With r²SCAN-L, we obtain for NbMo2S3Se3 in No. 156 (+1% uniaxial strain along [1-100]) a near-Fermi-level density of states (DOS, window half-width ≈ 0.2 eV) of 0.325 states/eV per atom.
Calculations on Rh4NiAgAl6 in No. 12 with vdW-DF-cx yield a near-Fermi-level density of states (DOS, window half-width ≈ 0.4 eV) of 0.406 states/eV per atom.
With r²SCAN+rVV10, we obtain for ScSb3Se4Te2 in Cm (-1% uniaxial strain along [010]) a calculated bandgap energy of 0.69 eV.
With r²SCAN, we obtain for Cr4AgCdSe8 in F-43m a mean atomic volume of 22.2 Å^3/atom.
Calculations on PbTi4O9 in No. 5 (on the lattice of PbGe4O9) with HSE yield a calculated minimum vertical band gap of 4.288 eV.
With optB86b-vdW, we obtain for Nb2Co3Al in No. 123 (+4.5% biaxial strain in the (110) plane, other dimensions held) a calculated bandgap energy of 0.00 eV.
With DFT-LDA, we obtain for hexagonal rhodium monoboride a calculated bandgap energy of 0.00 eV.
Calculations on Ag2CuSnS4 in No. 121 with r²SCAN yield a mean atomic volume of 22.1 Å^3/atom.
Calculations on Ag3In4Sn in No. 99 with TPSS (remark: doubtful) yield a near-Fermi-level density of states (DOS, window half-width ≈ 0.2 eV) of 0.361 states/eV per atom.
With r²SCAN, we obtain for TiAu4 in No. 87 (+2% biaxial strain in the (001) plane, other dimensions held) a strain energy of 13.12 meV/atom and an avg. in-plane stress (+ = tension) of 5.855 GPa.
Calculations on Cd3Zn2Se3Te2 in Cm (-2.25% uniaxial strain along [100], other dimensions held) with HSE yield a calculated minimum vertical band gap of 1.460 eV.
Calculations on GaAl4B3P8 in No. 8 with r²SCAN yield a calculated minimum vertical band gap of 1.213 eV.